Calculated properties

Calculations on gaseous Ga(OiPr)2 (name: diisopropoxogallium) with binary-encounter-Bethe (BEB) theory on G0W0 levels//ωB97X-D3(BJ) (remark: this method missed its lab check) yield a peak total electron-impact ionization cross section of 24.2 Å².
With r2SCAN+rVV10, we obtain for an individual Co adatom on Pt(111) at +3% (tensile) in-plane biaxial strain (remark: this method missed its lab check on metal adatoms; the slab's magnetism may be an artefact) an adsorption energy from the free atom (negative if bound) of -4.318 eV.
Calculations on a C atom (in C3NiO3; bonded to O and Ni; one of 2 alike) of the adsorbed product of the step Ni(CO)4 → Ni(CO)3* + CO on hydroxylated monoclinic HfO2(-111), with 2.3 terminal OH and 2.3 bridging OH per nm² (coverage 0.76 per nm²) with r2SCAN ΔSCF on r2SCAN+rVV10 geometries (remark: not checked against measurements; the product may have lower forms; less sure, as electrons probably drifted into a level that the hole pulls down) yield a core-level C 1s binding-energy shift (relative to C bonded to O and Ni in gaseous Ni(CO)4) of -1.64 eV and a final-state (screening) part of the C 1s shift (relative to C bonded to O and Ni in gaseous Ni(CO)4) of -1.22 eV.
With DD-RSH-CAM, we obtain for vanadium incorporated on the Al sublattice in alpha-AlF$_3$ (remark: less sure for a partly filled d or f shell; the host's gap may be too wide; this method missed its lab check) a transition level above valence band (+1/0) of 5.47 eV, a transition level below conduction band (+1/0) of 10.06 eV, a transition level above valence band (0/-1) of 10.48 eV and a transition level below conduction band (0/-1) of 5.05 eV.
With DD-PBE0 on HSE06 geometries, we obtain for a defect pair of an O vacancy and S incorporated on the O sublattice (V$_\text{O}$–S$_\text{O}$) in low quartz (SiO$_2$) (charge -1, spin 1/2, about C1 symmetry, nucleus: Si with 2 O at 1.66 to 1.69 Å, 1 S at 2.15 Å and 1 Si at 2.37 Å, with the most spin) (remark: a lower, rearranged state exists) a net spin on the atom (in its Voronoi cell) of 0.333 electrons.
Calculations on the reaction W(s) + Si2H6(g) → WSi2(s) + 3 H2(g) with RPBE//rev-vdW-DF2 (remark: not checked against measurements) yield an electronic reaction energy of -1.04 eV, a reaction free energy with each gas at 1 bar (200 °C) of -2.00 eV, a reaction free energy with each gas at 1 bar (300 °C) of -2.17 eV and a reaction free energy with each gas at 1 bar (400 °C) of -2.35 eV.
Calculations on tetragonal P42/nmc HfO$_2$ with Ca and W substituting 6.25% and 6.25% of the cations, respectively (zero stress, one Hf$_{28}$Ca$_2$W$_2$O$_{64}$ special quasirandom structure (SQS)) with r2SCAN+rVV10 (remark: the tetragonal cell is distorted, and is tetragonal only on average) yield a density of 9.993 g/cm³ and an effective polar phonon frequency of 196 cm-1.
Calculations on ZnO with 25% cation-site Be doping in the layered-hexagonal (h-BN-type) phase, layers held planar (lattice-matched in plane to wurtzite (0001), biaxially strained by +2%, one SQS supercell (Zn$_{36}$Be$_{12}$O$_{48}$)) with r2SCAN+rVV10 (remark: not checked against measurements) yield an energy relative to the wurtzite film of 179.9 meV per formula unit.
Calculations on Ru at the Σ13 (431)[-111] symmetric tilt grain boundary in fcc Cu (substituting for Cu, 3.07 solute atoms per nm²) with DFT (r2SCAN) yield a shortest Ru-Cu distance of 2.53 Å, a Bader charge of the Ru solute of -0.14 e and an expansion normal to the boundary, relative to the clean one of -0.02 Å.
Calculations on a Zn atom (bonded to 4 O; 3.26 Å from the defect) at interstitial H (charge -1; as H on metal; nearest metals Ga at 1.7 Å, Zn at 1.7 Å, Ga at 2.6 Å, Zn at 2.9 Å and Zn at 3.3 Å) in amorphous ternary oxide containing gallium and zinc in a mole ratio of 1 to 2 with DFT (r2SCAN) (remark: such values missed their lab check; a learned potential made the glass; usually not the lowest form at this charge; the sign means little, as η is near 1) yield a quadrupole coupling C_Q of ⁶⁷Zn of -11.5 MHz and a field-gradient asymmetry η of 0.97.
Calculations on an O atom (bonded to 4 Zn at 1.95 to 2.01 Å) in amorphous ternary oxide containing gallium and zinc in a mole ratio of 1 to 5 (pristine structure from quench run 6) with HSE06 on r2SCAN geometries (remark: such values missed their lab check; a learned potential made the glass) yield a quadrupole coupling C_Q of ¹⁷O of 2.21 MHz.
With hybrid DFT (HSE06), we obtain for a defect pair of a C interstitial and substitutional Al (C$_\text{i}$–Al$_\text{Si}$) in diamond cubic Si (Fd$\bar{3}$m) (spin-polarized, total moment 0 μB at charge state +1 and 1 μB at charge state 0, not the lowest-energy structure but a metastable one at charge state +1) (remark: the same atoms are lower as another defect; one charge would lose its carrier to a band; from an extrapolated curve; such barriers missed their lab check, and real ones can be far lower) a classical capture barrier from the configuration-coordinate curves (electron capture at charge +1) of 2.12 eV.